A C_i center in InP (indium monophosphide) (uncharged, 2 unpaired e⁻) was studied in PBEsol, where its on-site force constant of C along the softest direction equals 1.4 eV/Å², its on-site force constant of C along the intermediate principal axis equals 14.0 eV/Å² and its on-site spring constant k_max of carbon in the direction of greatest stiffness equals 29.9 eV/Å².